Au5Ba2Ge3 (space group P-4m2), neutral barium monovacancy, 30-atom supercell, elemental reference states / PBEsol / formation enthalpy: 3.81 eV
Pt2CaB2C (space group I4/mmm), neutral boron monovacancy, 30-atom supercell, elemental reference states / HSE06 (remark: doubtful: it includes the strain energy of another functional's geometry) / formation enthalpy: 3.07 eV
Pd4MgBa2Sb3 (space group P-4m2), neutral carbon in an interstitial position, 30-atom supercell, elemental reference states / r²SCAN / formation enthalpy: 2.97 eV
In3NPSb (space group Cm), neutral In vacancy (site 6 of 6), 36-atom cell, from the pure elements / PBEsol / formation enthalpy: 2.75 eV
Cu4NaS4 (space group P-3m1), neutral sulfur-on-copper antisite (3-fold site), 36-atom supercell, elemental reference states / PBEsol / formation enthalpy: 1.93 eV
Ir3RhAl6 (space group P3m1), neutral Al vacancy (site 5 of 6), 30-atom cell, from the pure elements / SCAN (remark: doubtful: it includes the strain energy of another functional's geometry) / formation enthalpy: 3.93 eV
Ta2Ba3NaO9 (space group P-3m1), neutral barium monovacancy (site 1 of 2), 30-atom supercell, elemental reference states / LDA (remark: doubtful: it includes the strain energy of another functional's geometry) / formation enthalpy: 9.37 eV
Sr2H3B5O11 (space group C2), neutral hydrogen monovacancy (1-fold site), 42-atom supercell, elemental reference states / HSE06 / formation enthalpy: 2.89 eV
Mg2TiPd9 (space group P4/mmm), neutral Pd vacancy (site 2 of 4), 48-atom cell, from the pure elements / PET-OMAD-S (machine-learned potential) / formation enthalpy: 1.39 eV
Al2CoHf (space group P4/mmm), neutral boron in an interstitial position, 32-atom supercell, elemental reference states / PBEsol / formation enthalpy: 0.53 eV
Cu8AgNiPt2 (space group P2/m), neutral carbon in an interstitial position, 24-atom supercell, elemental reference states / mBEEF (remark: doubtful: it includes the strain energy of another functional's geometry) / formation enthalpy: 1.50 eV
InScTe2 (space group R3m), neutral tellurium monovacancy (site 1 of 2), 28-atom supercell, elemental reference states / LDA (remark: doubtful: it includes the strain energy of another functional's geometry) / formation enthalpy: 3.01 eV